Calculated properties

- otherwise passivated Si(001)-(2×1):H surface, reaction GeH3C4H9(g) → GeH2C4H9* + H* (dissociative adsorption) at the two atoms of one dimer (bare Si and bare Si), 2.36 nm² cell: transition-state theory on rev-vdW-DF2//r²SCAN+rVV10 (remark: r2SCAN+rVV10 missed its lab check on barriers) log_10 k(400 °C) for barrier crossing by the adsorbed reactant (k in s⁻¹) 10.2, log_10 k(600 °C) for barrier crossing by the adsorbed reactant (k in s⁻¹) 10.7, log_10 k(800 °C) for barrier crossing by the adsorbed reactant (k in s⁻¹) 11.0, log_10 k(1000 °C) for barrier crossing by the adsorbed reactant (k in s⁻¹) 11.2
- gas-phase dissociative electron attachment e⁻ + SiH2(NMe2) → SiH(NMe2)⁻ + H: ωB97M-V//ωB97X-D3(BJ) (remark: not checked against measurements) thermodynamic threshold (T = 0 K) 2.05 eV
- bare (110)-oriented tungsten surface, Si atom (in ClSi; bonded to Cl, and to 4 W of the surface) of reacted Si2Cl6 (split into ClSi (on W), Cl2Si (on W) and 3 × Cl (on W)), coverage 0.88 per nm²: r²SCAN ΔSCF on r²SCAN+rVV10 geometries (remark: not checked against measurements; other products may be lower) Si 2p3/2 CLS (reference: Si bonded to 3 Cl and Si in Si$_{2}$Cl$_{6}$ gas, adsorbate-free surface WF added) -4.76 eV, Si 2p3/2 XPS shift, initial-state part (ref. Si bonded to 3 Cl and 1 Si in Si$_{2}$Cl$_{6}$ gas, Φ of adsorbate-free surface added) -1.74 eV, final-state part of ΔBE(Si 2p3/2) vs. Si bonded to 3 Cl and Si in Si$_{2}$Cl$_{6}$(g) (work function Φ of the adsorbate-free surface added) -3.02 eV
- diffusion of the Si vacancy along the coincidence interface of tetragonal MoSi2(110) with bcc Ta(110), matched at 3:7 surface cells, rotated by 24.7°, Ta strained by 1.4% and -3.1%: PBEsol (remark: the same calculation in r2SCAN missed its lab check; an idealized interface) [$\bar{1}$11] migration barrier 0.80 eV, migration energy in the plane, orthogonal to [$\bar{1}$11] 0.80 eV, lowest activation energy for migration along the boundary minus that in the bulk 0.21 eV, migration barrier in the easiest direction minus the bulk's, plus the segregation energy -0.35 eV
- amorphous-phase InGaZnO$_{4}$, O atom (bonded to 1 In, 1 Ga and 1 Zn; to 1 In, 1 Ga and 2 Zn without the defect; 2.86 Å from the defect) at interstitial H (charge +1; as a hydroxyl; nearest metals In at 2.6 Å, Ga at 2.7 Å, Zn at 2.7 Å, Zn at 2.8 Å and Ga at 3.0 Å): r2SCAN (remark: not checked against measurements; a learned potential made the glass; without the cell's charged background, about 0.2 eV higher per unit of positive charge; with the core hole its sign may differ) initial-state ΔBE(O 1s) vs. the O mean in the defect-free film 0.35 eV, initial-state O 1s core-level shift (CLS) from the same atom's binding energy in the pristine structure -0.55 eV
- amorphous SiO$_{2}$ with 4.1 OH/nm², band of the umbrella of CH3 bonded to C (2 modes per cell) at the reacting site after the step O-H* + O-Hf(NEtMe)3* → (O)2Hf(NEtMe)2* + HNEtMe (earlier: Hf(NEtMe)4 binds at O-H and loses NEtMe as HNEtMe), 1.5 nm² cell: rev-vdW-DF2 (remark: not checked against measurements; one small patch, and a learned potential made the glass; the product may have lower forms) I$_{IR}$ per cell (E ⊥ surface) 3.7 km/mol
- gas-phase dissociation HNEt2 → NEt2 + H, parent molecule: diethylamine: ωB97M-V//ωB97X-D3(BJ) (remark: not checked against measurements) dissociation energy at 0 K 3.93 eV
- unsupported (001) nanosheet comprising 6 cationic layers of orthorhombic Pca21-Hf$_{0.5}$Zr$_{0.5}$O$_{2}$, polar axis c, Hf and Zr in alternate planes, with 1 × (O replaced by NH) on each face per 26 Å² cell, faces named by its polarization as cut: HSE06 on r²SCAN+rVV10 geometries (remark: not checked against measurements; the film left that phase as it relaxed, and what it became depends on the search; sensitive to the arrangement of H; the k-mesh can miss a band edge) ionization potential of the positively poled surface 6.32 eV, IP (P⁻ surface) 5.99 eV, EA of the positively polarized surface 2.20 eV, χ (P⁻ surface) 1.87 eV, computed energy band gap (counting any surface states) 4.12 eV
- clean α-Al$_{2}$O$_{3}$(0001), C atom (in C5HF6O2; bonded to H and 2 C) of reacted hexafluoroacetylacetone (enol) (split into C5HF6O2 (on Al) and H (on O)), coverage 0.73 per nm²: r²SCAN ΔSCF on r²SCAN+rVV10 geometries (remark: not checked against measurements; other products may be lower; less sure, as electrons probably drifted into a level that the hole pulls down) ΔE$_{B}$(C 1s) relative to C bound to H and 2 C in gaseous H(hfac) -0.91 eV, final-state (screening) part of the C 1s shift (relative to C bonded to H and 2 C in gaseous Hhfac) -1.04 eV
- reaction Ru(C6H6)* + O* → Ru* + cyclo[CH(O)CHCHCHCHCH]* on Ru(10-11): harmonic transition-state theory on RPBE//rev-vdW-DF2 (remark: the saddle is only one stage's, and another may be higher; DFT didn't follow the whole path) log10 of the forward rate constant in s⁻¹ at 200 °C, per site at unit coverages -9.3, log10 of the forward rate constant in s⁻¹ at 300 °C, per site at unit coverages -5.3, log10 of the forward rate constant in s⁻¹ at 400 °C, per site at unit coverages -2.5, log10 of the reverse rate coefficient in s⁻¹ per surface site at 300 °C, for unit coverages of the reacting species 1.8
- amorphous oxide with a metal composition of In:Ga:Zn = 2:1:1, H atom (neighbours Zn at 1.67 Å (which has 3 O), In at 1.92 Å (4 O); nearest O at 2.67 and 2.68 Å) at an O vacancy holding one H (charge -1; as H on metal; the missing O was bonded to 3 In and 1 Zn; nearest metals Zn at 1.8 Å, In at 2.2 Å, In at 2.7 Å, In at 2.8 Å and In at 3.4 Å): HSE06 on r²SCAN geometries (remark: such values missed their lab check, which had only other elements; a learned potential made the glass; it may ionize in a larger cell; metals trap two of the electrons, and in HSE06 such forms are almost never as stable as charge +1) nuclear quadrupole coupling constant C_Q of ²H 0.062 MHz, electric-field-gradient (EFG) asymmetry η 0.33
- gas-phase reaction Si3H8 → SiH3SiH + SiH4: r²SCAN+rVV10//PBE0-D3(BJ) ΔH_298K of reaction 246.0 kJ/mol
- amorphous In-Ga-Zn oxide (In:Ga:Zn = 2:2:1), Zn atom (neighbours O at 2.02, 2.15, 2.18, 2.19 and 2.29 Å; H at 1.76 Å; nearest metal Ga at 3.05 Å; 1.76 Å from the defect) at interstitial H (charge -1; as H on metal; nearest metals Zn at 1.8 Å, In at 1.8 Å, Ga at 2.5 Å, Ga at 3.1 Å and In at 3.2 Å): r2SCAN (remark: not checked against measurements; a learned potential made the glass; usually not the lowest form at this charge; without the cell's charged background, about 0.2 eV higher per unit of positive charge; with the core hole its sign may differ) initial-state ΔBE(Zn 1s) vs. the Zn mean in the defect-free film -0.04 eV, initial-state Zn 1s core-level shift (CLS) from the same atom's binding energy in the pristine structure -0.16 eV
- gas-phase reaction [TaH5]2 → 2 TaH5: ωB97M-V//PBE0-D3(BJ) (remark: not checked against measurements) reaction enthalpy for dissociation at 298 K 283.6 kJ/mol, Gibbs free energy of reaction at 298 K and 1 bar 232 kJ/mol, Gibbs free energy of reaction at 500 K and 1 bar 197 kJ/mol, Gibbs free energy of reaction at 700 K and 1 bar 161 kJ/mol
- monoclinic (P21/c) Hf0.5Zr0.5O2 with La on 6.25% of the cation sites, Ga on 6.25% of the cation sites and compensating vacancies on 3.12% of the O sites, stress-free, one quasi-random Hf14Zr14La2Ga2O62 cell: r²SCAN+rVV10 (remark: not checked against measurements) polycrystalline bulk modulus in the Hill approximation 164 GPa, Hill shear modulus, G$_{H}$ 80 GPa
- an isolated pair of neutral Rb and Mo atoms, lowest electronic state found, relative to the separate atoms: scalar-relativistic CCSD(T) (remark: not checked against measurements) interaction potential at an internuclear distance of 0.45 Å 3285.4 eV, interaction potential at an internuclear distance of 0.5 Å 2342.8 eV, interaction potential at an internuclear distance of 0.6 Å 1279.7 eV, interaction potential at an internuclear distance of 0.7 Å 765.7 eV, interaction potential at an internuclear distance of 0.8 Å 482.9 eV, interaction potential at an internuclear distance of 0.9 Å 310.5 eV